Simulation summary

Within HSEsol, the magnesium chromium oxide Mg$_{2}$Cr$_{2}$O$_{7}$ (C2/m, #12) (remark: doubtful) is found to have a reciprocal of the direction-averaged inverse hole effective mass of 2.517 mₑ.
Within PET-OMat-S (machine-learned potential), AgCu$_{3}$In intermetallic (P$\bar{1}$, #2) is found to have a G$_{Hill}$ of 25.81 GPa, a Hill-averaged Young's modulus of 70.85 GPa, a Voigt-Reuss-Hill Poisson ratio ν$_{VRH}$ of 0.373, a longitudinal sound speed in the polycrystalline material of 3.767 km/s, an aggregate shear-wave velocity V$_{S}$ of 1.697 km/s and a θ$_{D}$^el of 229.4 K.
LaNi$_{2}$Ga intermetallic (P6$_{3}$/mmc, #194) was studied in LDA, where its electronic density of states near the Fermi level (within about 0.2 eV) equals 0.772 states/eV per atom.
Within GGA-PBEsol, a (010) slab of AgBaSbSe$_{3}$ (P2$_{1}$/m, #11) (12.7 Å thick) is found to have a surface energy γ of 0.47 J/m2.
Within GGA-PBEsol, a (10$\bar{1}$0) slab of RhCo$_{2}$NiAl$_{4}$ intermetallic (R$\bar{3}$m, #166) (3.5 Å thick) is found to have a work function of 4.42 eV.
Within r2SCAN+D3(BJ)-ATM, Y substituting for Pt in A15 Nb3Pt (Pm-3n) (1 in 8) is found to have an electronic density of states near the Fermi level (within about 0.4 eV) of 0.987 states/eV per atom.
Within HSE12s, a (001) slab of Ag$_{2}$CuIn$_{4}$ intermetallic (C2/m, #12) (10.8 Å thick) is found to have a work function of 3.97 eV.
A sheet of Bi2S2Te (R3m) (1 layer) was studied in GW (G0W0@r2SCAN), where its calculated direct gap E$_{g}$,dir equals 2.066 eV.
A (001) slab of MgAu$_{6}$Zn$_{5}$ intermetallic (Immm, #71) (6.6 Å thick) was studied in GGA-PBEsol, where its surface energy γ equals 1.02 J/m2.
Within GGA-PBEsol, a (100)-cut slab of V$_{2}$MnPd$_{8}$ intermetallic (approximately 13 Å thick, indexed in the ordered unit cell, with Ni on the outermost Pd sites) (remark: doubtful) is found to have a maximum spin magnetic moment on a single atom of 3.714 Bohr magnetons.
Within HSE, Al$_{2}$Ga$_{6}$P$_{4}$Sb$_{3}$As (Cm, #8) is found to have a Sb–neighbour distance averaged over the 4 closest atoms of 2.601 Å and an As–neighbour distance averaged over the 4 closest atoms of 2.484 Å.
Within HSE03, the (110) surface of YHf4Ru5 (P4/mmm) (9.1 Å film) is found to have an electronic density of states near the Fermi level (within about 0.2 eV) of 0.578 states/eV per atom.